Simulation summary

Within HSE06, a (100)-cut slab of Zr3Ta2C5 (about 14 Å thick ({211} on the underlying cubic axes), with Cr for the outermost Ta) is found to have a calculated band gap of 0.00 eV.

Zr3Ti3Ge2Si in P-62m, #189 was studied in r2SCAN, where its V/N equals 18.0 Å^3/atom.